When ordered KTa$_{0.5}$Nb$_{0.5}$O$_3$ in No. 123 is calculated with DFT-LDA (remark: doubtful), the directionally averaged hole effective mass (harmonic mean) is 1.418 m0.
When ordered AlAs$_{0.75}$P$_{0.25}$ in No. 215 is calculated with GGA-PBE, the directionally averaged hole effective mass (harmonic mean) is 0.255 m0, the G$_{VRH}$ is 41.58 GPa, the aggregate Young's modulus Y (VRH) is 104.4 GPa, the elastic stiffness coefficient c$_{11}$ is 109.1 GPa and the elastic stiffness coefficient c$_{12}$ is 51.96 GPa.
When wurtzite AlN in No. 186 (+2.4% shear, axes [0001] and [11-20]) is calculated with PW91, the directionally averaged hole effective mass (harmonic mean) is 0.697 m0, the strain energy is 2.167 meV per atom and the shear stress σ$_s$ is 2.678 GPa.
We ran r2SCAN meta-GGA on a two-dimensional structure of TiBr$_2$ (+2.4% uniaxial strain along the shortest lattice vector) (remark: doubtful: the gap is so narrow that the bands may be inverted) and found that its directionally averaged hole effective mass (harmonic mean) is 2.374 m0.
We ran GGA-PBE on wurtzite GaN in P63mc and found that its directionally averaged hole effective mass (harmonic mean) is 0.382 m0. Experiment gives it a hole mass of 0.6 m_e (300 K).
When ordered PbZr$_{0.5}$Hf$_{0.5}$O$_3$ in No. 123 is calculated with GGA-PBEsol (remark: doubtful), the directionally averaged hole effective mass (harmonic mean) is 1.613 m0.
We ran rVV10 on Ge$_2$Sc$_2$Te$_5$ in No. 164 (under uniaxial strain of +1% in the [1-100] direction) and found that its directionally averaged hole effective mass (harmonic mean) is 0.741 m0, its strain energy is 0.574 meV per atom and its uniaxial stress (tension positive) is 0.620 GPa.
We ran GGA-PBEsol on TiCs$_2$Cl$_6$ in No. 225 (P = 3 GPa) (remark: doubtful) and found that its directionally averaged hole effective mass (harmonic mean) is 1.485 m0.
When CsI in No. 225 (biaxially strained by +3% in the (001) plane) is calculated with PBE+D3(BJ)+SOC, the directionally averaged hole effective mass (harmonic mean) is 1.143 m0, the strain energy is 8.103 meV per atom and the average in-plane normal stress (+ tensile, − compressive) is 0.689 GPa.
When Cd5HgS3Se3 in Cm (+1% biaxial strain in the (001) plane) is calculated with GGA-PBEsol, the directionally averaged hole effective mass (harmonic mean) is 0.157 m0, the strain energy is 0.899 meV per atom and the average in-plane normal stress (+ tensile, − compressive) is 0.624 GPa.
We ran GGA-PBE on CuCsF$_2$ in No. 166 (remark: doubtful) and found that its directionally averaged hole effective mass (harmonic mean) is 4.969 m0.
When Zn$_3$SnO$_4$ in No. 44 is calculated with r2SCAN meta-GGA, the directionally averaged hole effective mass (harmonic mean) is 0.833 m0.
We ran GLLB-SC on TaN in I41md and found that its directionally averaged hole effective mass (harmonic mean) is 0.220 m0.
When ordered Mg$_{0.25}$Zn$_{0.75}$O in No. 156 (biaxially strained by -3% in the (0001) plane) is calculated with GGA-PBE, the directionally averaged hole effective mass (harmonic mean) is 0.788 m0, the strain energy is 15.59 meV per atom and the average in-plane normal stress (+ tensile, − compressive) is -6.736 GPa.
When ZnSO4 in F-43m is calculated with DFT-LDA (remark: doubtful), the directionally averaged hole effective mass (harmonic mean) is 5.745 m0.
We ran DFT-LDA on As$_2$O$_5$ in No. 43 (biaxially strained by -2.4% in the (100) plane) and found that its directionally averaged hole effective mass (harmonic mean) is 2.173 m0, its strain energy is 3.511 meV per atom and its average in-plane normal stress (+ tensile, − compressive) is -1.713 GPa.
When SnPbCs$_2$Br$_6$ in No. 225 is calculated with r2SCAN meta-GGA, the directionally averaged hole effective mass (harmonic mean) is 0.119 m0.
When Ti$_2$HfSiO$_8$ in No. 6 (under uniaxial strain of +1.5% in the [010] direction) is calculated with DFT-LDA (remark: doubtful: the differences between the cells may be largely numerical noise or rounding), the directionally averaged hole effective mass (harmonic mean) is 1.704 m0.
When AlBN$_2$ in No. 160 is calculated with TPSS (remark: doubtful), the directionally averaged hole effective mass (harmonic mean) is 0.662 m0.
We ran GGA-PBEsol on a two-dimensional structure of ScGeBiTe$_4$ and found that its directionally averaged hole effective mass (harmonic mean) is 0.365 m0.
When HfMoTiO6 in P3m1 is calculated with GGA-PBEsol (remark: doubtful: the gap is so narrow that the bands may be inverted), the directionally averaged hole effective mass (harmonic mean) is 1.536 m0.
When KAuO2 in Cmcm is calculated with GGA-PBE (remark: doubtful), the directionally averaged hole effective mass (harmonic mean) is 2.392 m0.
We ran DFT-LDA on Ge4SSe3 in Pmc21 (-2% uniaxial strain along [100]) and found that its directionally averaged hole effective mass (harmonic mean) is 0.362 m0.
We ran DFT-LDA on alpha-BeCl2 in Ibam (+3% uniaxial strain along [001]) and found that its directionally averaged hole effective mass (harmonic mean) is 2.751 m0.
When ordered Na$_2$S$_{0.5}$Se$_{0.5}$ in No. 123 (biaxially strained by -1% in the (001) plane) is calculated with GGA-PBEsol (remark: doubtful), the directionally averaged hole effective mass (harmonic mean) is 0.823 m0.
We ran GGA-PBEsol on ordered InAl$_{0.5}$Ga$_{0.5}$O$_3$ in No. 8 and found that its directionally averaged hole effective mass (harmonic mean) is 2.553 m0.
When Zn$_6$CdO$_7$ in No. 44 (biaxially strained by +0.8% in the (010) plane) is calculated with GGA-PBEsol, the directionally averaged hole effective mass (harmonic mean) is 0.213 m0, the strain energy is 0.845 meV per atom and the average in-plane normal stress (+ tensile, − compressive) is 1.524 GPa.
When AlB$_6$N$_7$ in No. 42 (P = 1 GPa) is calculated with GFN1-xTB (tight binding), the directionally averaged hole effective mass (harmonic mean) is 1.825 m0.
We ran GGA-PBE on HfSiC2 in P3m1 and found that its directionally averaged hole effective mass (harmonic mean) is 0.884 m0.
When NbLa$_3$O$_7$ in No. 63 (uniaxial [100] strain of +2.4%, laterally clamped) is calculated with r2SCAN meta-GGA, the directionally averaged hole effective mass (harmonic mean) is 2.015 m0, the strain energy is 6.310 meV per atom and the uniaxial stress (tension positive) is 5.911 GPa.
When ordered Cd$_{0.5}$Zn$_{0.5}$Te in No. 156 (+2% (0001) biaxial strain, out-of-plane dimension fixed) is calculated with r2SCAN meta-GGA, the directionally averaged hole effective mass (harmonic mean) is 0.248 m0, the strain energy is 6.980 meV per atom and the average in-plane normal stress (+ tensile, − compressive) is 1.809 GPa.
When a two-dimensional structure of ordered In$_{0.5}$Ga$_{0.5}$S$_{0.5}$Se$_{0.5}$ (-1% in-plane biaxial strain) is calculated with GGA-PBEsol (remark: doubtful), the directionally averaged hole effective mass (harmonic mean) is 0.384 m0.